Calculated properties

crystal	space group	functional	average distance from the F site to the atoms in its nearest-neighbour shell [Å]
C₆HF₂N₃O₆	No. 5	HSE06+D3	1.315
C₃H₃FN₂O₃	No. 11	r2SCAN+D3(BJ)	1.306
C₃F₃BrN₂S₃	No. 11	r2SCAN+D3(BJ)	1.333
AlSF	P21/m	r2SCAN+D3(BJ)	1.655